Q: What does r2SCAN+rVV10 give for the reaction O-[C3H9Si]* + MoCl5 → O-MoCl4* + [C3H9Si]Cl at a full inhibitor layer of (dimethylamino)trimethylsilane (bound by SiMe3(NMe2) + H* → SiC3H9* + C2H7N; 2.7 per nm²), less one molecule per cell, on non-crystalline Al₂O₃ with 7.2 surface OH groups per square nanometer (1.11 nm² cell) (remark: one patch of a glass that a learned potential made; the slab has a lower form)?
A: The Bader charge of the reacting O atom at the transition state is -1.30 e, the Bader charge of the reacting Si atom at the transition state is 2.88 e, the Bader charge of the reacting Mo atom at the transition state is 2.21 e and the Bader charge of the reacting Cl atom at the transition state is -0.60 e.

Task: estimate the LAK on r2SCAN geometries result for a Ga atom (bonded to 4 O; 3.21 Å from the defect) at an O vacancy holding one H (charge -1; as H on metal; the missing O was bonded to 1 Ga and 2 Zn; nearest metals Zn at 1.6 Å, Ga at 1.7 Å, Zn at 2.1 Å, Zn at 2.8 Å and Zn at 3.7 Å) in amorphous InGaZnO4 of low density (5.24 g/cm³) (remark: such values missed their lab check; a learned potential made the glass; it may ionize in a larger cell; metals trap two of the electrons, and in HSE06 such forms are almost never as stable as charge +1).
Answer: quadrupole coupling C_Q of ⁷¹Ga -10.9 MHz

Task: estimate the RPBE//r2SCAN+rVV10 result for the etch step (*Si)2GeF2 + H(g) → (*Si)GeHF2 + *Si• (H• breaking the Ge-Si back bond, from the Ge side; once the site has reacted with 1 F2) on F-terminated Si₀.₅Ge₀.₅(100)-(2×1) surface with one F per dimer atom (at a site where one Ge atom starts bonded to F at 1.72, F at 1.77, Si at 2.39, Si at 2.40 Å, 1.22 nm² cell) (remark: not checked against measurements; one random arrangement of the alloy).
Answer: reaction energy (from the separated reactants to the product) -1.04 eV

Q: What does ωB97M-V//ωB97X-D3(BJ) give for gaseous Mo(OMe) (name: methoxomolybdenum)?
A: The change in the cation's energy on relaxing from the neutral's geometry is -0.13 eV and the change in the anion's energy on relaxing from the neutral's geometry is -0.03 eV.

Q: What does ωB97M-V/C-PCM//B3LYP-D4 with no outer waters give for the aqueous half-reaction [RuO2F2(OH)]⁻ + H2O + 2 H⁺ + 2 e⁻ ⇌ [RuF2(OH)3(H2O)]⁻ (remark: the same calculation in ωB97M-V/SMD missed its lab check)?
A: The standard reduction potential vs SHE is 1.20 V.

Q: What does r2SCAN+rVV10 give for the removal of one surface atom as SiH2(g) on clean (2×2) adatom-reconstructed Si(111) surface, with rest atoms, after uptake of 5.2 H atoms/nm² (1.53 nm² cell) (remark: not checked against measurements; a rebuilt layer, which a real surface needn't reach; an upper bound)?
A: The removal energy (at the easiest site found, with any ligands taken from the surface) is 5.24 eV.

Q: What does r2SCAN on HSE06 geometries give for a vacancy of Ga next to a vacancy of P in zinc-blende GaP (F-43m) (charge +1, spin 1/2, about Cs symmetry, nucleus: P with 4 Ga at 2.36 to 2.38 Å, 3.84 Å from the atom with the most spin) (remark: the isotropic part lacks core polarization)?
A: The isotropic ³¹P hyperfine coupling a is 38.1 MHz and the axial ³¹P hyperfine coupling b (A∥ = a + 2b) is 16.4 MHz.

Task: estimate the LAK on r2SCAN geometries result for the O atom (of those within 4 Å) whose 1s level changes most at an O vacancy holding two H (charge 0) in amorphous In-Ga-Zn oxide (In:Ga:Zn = 1:3:6) (remark: such values missed their lab check; a learned potential made the glass; some sites include a lasting rearrangement of the glass).
Answer: size of the quadrupole coupling C_Q of ¹⁷O (mean over 4 sites) 3.16 MHz, size of the quadrupole coupling C_Q of ¹⁷O (lowest of 4 sites) 2.44 MHz, size of the quadrupole coupling C_Q of ¹⁷O (highest of 4 sites) 4.14 MHz and scatter (1σ) of the size of the quadrupole coupling C_Q of ¹⁷O (over 4 sites) 0.74 MHz

Task: estimate the DFT-HSE06 result for (B, Gd)-codoped w-AlN with B on 16.7% and Gd on 16.7% of cation sites (stress-free, one quasi-random Al32B8Gd8N48 cell).
Answer: longitudinal sound speed along c at open circuit 8.22 km/s

Q: What does r2SCAN+rVV10 give for free-standing monolayer GeSe (puckered) (remark: such values missed their lab check)?
A: The valence band maximum relative to the vacuum level is -4.99 eV.

Task: estimate the rev-vdW-DF2 on r2SCAN+rVV10 geometries result for the reaction Hf-O + HCl → Hf-Cl + H-O of one molecule with one Hf-O bond in amorphous HfSiO4 (at one 1.99 Å bond picked for a low transition state, with the attacked Hf bonded to 5 O, and the leaving O to 1 Si and 1 Hf at an angle of 109° to the bond) (remark: not checked against measurements; a learned potential made the glass; the search is unsure in glasses with a metal).
Answer: energy of the molecule beside the bond before it reacts (relative to the free gas and the empty glass) -0.42 eV

Q: What does r2SCAN+rVV10 give for the reaction Ru(EtCp)2 → C14H17Ru* + H* (by C-H scission; Ru(EtCp)2 = bis(ethylcyclopentadienyl)ruthenium) at a full inhibitor layer of aniline (bound by aniline → C6H6N* + ½ H2; 2.0 per nm²) on bare Co(0001) (1.47 nm² cell) (remark: the inhibitors move aside, over an unknown barrier)?
A: The reacting C-H distance at the transition state is 1.57 Å, the reacting H-Co distance at the transition state is 1.57 Å and the reacting C-Co distance at the transition state is 2.01 Å.

Task: estimate the r2SCAN-D4//ωB97X-D3(BJ) result for the gas-phase dissociative ionization e⁻ + AlMe2(Me-amd) → AlMe2 + Me-amd⁺ (rearranged) + 2 e⁻ (Me-amd: N,N'-dimethylacetamidinato) (remark: not checked against measurements).
Answer: thermochemical threshold energy at 0 K 13.14 eV

Q: What does r2SCAN+rVV10 give for m-HfO₂ (P21/c) (clamped to the polar phase's (011) plane at +1% biaxial strain, in its own lowest orientation)?
A: The volume per cation site is 34.06 Å³ and the mean in-plane stress (positive if tensile) is -0.6 GPa.

Q: What does ωB97M-V/SMD//B3LYP-D4 with no outer waters give for aqueous-phase [Si(C₂O₄)₂(OH)(H₂O)]− (octahedral, singlet, ligand bound by 4 carboxyl O; ligand, in any protonation state: oxalate)?
A: The intrinsic atomic orbital charge on Si is 1.86 e, the mean intrinsic atomic orbital charge per oxalate ligand is -1.29 e, the intrinsic atomic orbital charge on the hydroxide ligand is -0.53 e, the intrinsic atomic orbital charge on the water ligand is 0.25 e and the intrinsic atomic orbital charge on the most positive H is 0.458 e.

Task: estimate the RPBE-D3//r2SCAN+rVV10 result for SiMe3(NMe2) adsorbed on hydroxylated rutile SnO2(110), with 4.7 terminal OH and 4.7 bridging OH per nm² (coverage 0.78 per nm², intact) (remark: not checked against measurements; depends on the slab's thickness).
Answer: adsorption energy (negative if bound) -0.73 eV